Calculated properties

Calculations on the noncentrosymmetric orthorhombic Pca2₁ polymorph of HfO2 ((101) orientation, +2% biaxial strain, uniform P reversal, +P → tetragonal → -P) with r2SCAN (remark: the same calculation in r2SCAN+rVV10 missed its lab check; real films switch at far lower fields) yield an intrinsic switching field from the maximum slope of the energy path, forward of 13.4 MV/cm and an intrinsic E_c from the steepest slope of the path (backward) of 13.6 MV/cm.
With r2SCAN+rVV10, we obtain for wurtzite ZnO with Mg on 16.7% of the cation sites ((0001) film at +2% biaxial strain, one quasi-random Zn40Mg8O48 cell, uniform polarization reversal through the layered hexagonal structure) (remark: this method missed its lab check; real films switch at far lower fields) an intrinsic switching field from the maximum slope of the energy path, forward of 16.3 MV/cm and an intrinsic E_c from the steepest slope of the path (backward) of 16.3 MV/cm.
With r2SCAN+rVV10, we obtain for scandium-doped wurtzite AlN (16.7% of cation sites) with dopants only in alternate basal planes (homogeneous ferroelectric switching via the layered hexagonal (h-BN-like) state, Al40Sc8N48 supercell, zero external stress) (remark: this method missed its lab check; real films switch at far lower fields) an intrinsic switching field from the maximum slope of the energy path, forward of 23.0 MV/cm and an intrinsic E_c from the steepest slope of the path (backward) of 23.0 MV/cm.
Calculations on polar orthorhombic (Pca21) ZrO2 with Sc on 3.12% of the cation sites and F on 1.56% of the anion sites (stress-free, one quasi-random Zr31ScO63F cell, uniform polarization reversal with the polar and spacer layers swapping roles) with r2SCAN (remark: the same calculation in r2SCAN+rVV10 missed its lab check; another path to the same state is lower; real films switch at far lower fields) yield an intrinsic switching field from the maximum slope of the energy path, forward of 14.4 MV/cm and an intrinsic E_c from the steepest slope of the path (backward) of 11.8 MV/cm.
Calculations on O-deficient orthorhombic Pca2_1 HfO2 with uncompensated vacancies on 3.12% of the O sites ((111) film at -2% biaxial strain, Hf32O62 cell, uniform polarization reversal through the tetragonal structure) with r2SCAN (remark: the same calculation in r2SCAN+rVV10 missed its lab check; real films switch at far lower fields) yield an intrinsic switching field from the maximum slope of the energy path, forward of 14.3 MV/cm and an intrinsic E_c from the steepest slope of the path (backward) of 14.5 MV/cm.
Calculations on Pca21-phase ZrO2 doped with 6.25% Al and 3.12% Ce (cation-site basis) and containing 1.56% compensating O vacancies (O-site basis) (zero external stress, one special quasi-random Zr29Al2CeO63 cell, domain-wall-free switching with interchange of the spacer and polar layers) with r2SCAN (remark: the same calculation in r2SCAN+rVV10 missed its lab check; real films switch at far lower fields) yield an intrinsic switching field from the maximum slope of the energy path, forward of 6.2 MV/cm and an intrinsic E_c from the steepest slope of the path (backward) of 4.5 MV/cm.
With LDA, we obtain for wurtzite GaN doped with Sc (50% of all cation sites), with the dopants filling adjacent c-planes in sequence (homogeneous ferroelectric switching via the layered hexagonal (h-BN-like) state, Ga24Sc24N48 supercell, zero external stress) (remark: the same calculation in r2SCAN+rVV10 missed its lab check; real films switch at far lower fields) an intrinsic switching field from the maximum slope of the energy path, forward of 13.7 MV/cm and an intrinsic E_c from the steepest slope of the path (backward) of 13.7 MV/cm.
With r2SCAN+rVV10, we obtain for polar orthorhombic (Pca21) HfO2 with Y on 3.12% of the cation sites and Nb on 3.12% of the cation sites (0 GPa, one Hf30YNbO64 quasirandom supercell, spatially uniform +P to −P switching, cross-plane oxygen motion through Pbcm) (remark: this method missed its lab check; real films switch at far lower fields) an intrinsic switching field from the maximum slope of the energy path, forward of 17.9 MV/cm and an intrinsic E_c from the steepest slope of the path (backward) of 18.2 MV/cm.
With LDA, we obtain for ZrO2 (polar orthorhombic Pca2₁) doped with Ba on 3.12% of the cation sublattice and charge-balanced by vacancies on 1.56% of O sites ((001) thin film, in-plane biaxial strain +1%, one Zr31BaO63 quasirandom supercell, homogeneous ferroelectric switching with the path passing through the tetragonal polymorph) (remark: the same calculation in r2SCAN+rVV10 missed its lab check; the tetragonal structure is no minimum here, so the path may pass by others; real films switch at far lower fields) an intrinsic switching field from the maximum slope of the energy path, forward of 9.1 MV/cm and an intrinsic E_c from the steepest slope of the path (backward) of 3.1 MV/cm.
With r2SCAN, we obtain for La-doped wurtzite Al0.83Sc0.17N with La on 8.33% of cation sites (zero stress, one Al36Sc8La4N48 SQS supercell, coherent switching path through the planar layered-hexagonal structure) (remark: the same calculation in r2SCAN+rVV10 missed its lab check; real films switch at far lower fields) an intrinsic switching field from the maximum slope of the energy path, forward of 25.9 MV/cm and an intrinsic E_c from the steepest slope of the path (backward) of 27.8 MV/cm.
Calculations on Hf0.5Zr0.5O2 in the polar orthorhombic Pca2_1 structure with Nb replacing 12.5% of the cations and 3.12% of the cation sites left empty for charge compensation (0 GPa, one Zr14Hf13Nb4O64 quasirandom supercell, spatially uniform +P to −P switching, cross-plane oxygen motion through Pbcm) with r2SCAN+rVV10 (remark: this method missed its lab check; real films switch at far lower fields) yield an intrinsic switching field from the maximum slope of the energy path, forward of 16.7 MV/cm and an intrinsic E_c from the steepest slope of the path (backward) of 18.4 MV/cm.
Calculations on Hf0.5Zr0.5O2 (Pca2₁) doped with Ge at 6.25% of the cation sublattice ((111) film, +2% biaxial strain, Hf15Zr15Ge2O64 SQS cell, homogeneous polarization switching with polar and spacer layers interchanged) with PBEsol (remark: the same calculation in r2SCAN+rVV10 missed its lab check; another path to the same state is lower; real films switch at far lower fields) yield an intrinsic switching field from the maximum slope of the energy path, forward of 9.4 MV/cm and an intrinsic E_c from the steepest slope of the path (backward) of 9.5 MV/cm.
With PBEsol, we obtain for La-doped wurtzite AlN with La on 16.7% of cation sites (film orientation (0001), biaxial strain +3%, one Al40La8N48 SQS, switching path: uniform, via layered hexagonal) (remark: the same calculation in r2SCAN+rVV10 missed its lab check; real films switch at far lower fields) an intrinsic switching field from the maximum slope of the energy path, forward of 22.4 MV/cm and an intrinsic E_c from the steepest slope of the path (backward) of 21.7 MV/cm.
Calculations on polar orthorhombic (Pca21) HfO2 with uncompensated vacancies on 1.56% of the O sites (stress-free, Hf32O63 cell, uniform polarization reversal with the polar and spacer layers swapping roles) with LDA (remark: the same calculation in r2SCAN+rVV10 missed its lab check; another path to the same state is lower; real films switch at far lower fields) yield an intrinsic switching field from the maximum slope of the energy path, forward of 23.0 MV/cm and an intrinsic E_c from the steepest slope of the path (backward) of 22.3 MV/cm.
With r2SCAN, we obtain for Pca2₁ HfO2 with Zr on 75% of cation sites, the dopants filling neighbouring cation planes one after another along a (Zr24Hf8O64 cell at zero stress, coherent polarization reversal via the tetragonal structure) (remark: the same calculation in r2SCAN+rVV10 missed its lab check; real films switch at far lower fields) an intrinsic switching field from the maximum slope of the energy path, forward of 12.2 MV/cm and an intrinsic E_c from the steepest slope of the path (backward) of 12.2 MV/cm.
With PBEsol, we obtain for Hf0.5Zr0.5O2 (polar orthorhombic Pca2₁) doped with Ga on 6.25% of the cation sublattice and charge-balanced by vacancies on 1.56% of O sites (ε = -3% (biaxial), (001) film, Hf15Zr15Ga2O63 SQS supercell, uniform P reversal, oxygen moving across the cation planes via a Pbcm structure) (remark: the same calculation in r2SCAN+rVV10 missed its lab check; real films switch at far lower fields) an intrinsic switching field from the maximum slope of the energy path, forward of 13.4 MV/cm and an intrinsic E_c from the steepest slope of the path (backward) of 12.9 MV/cm.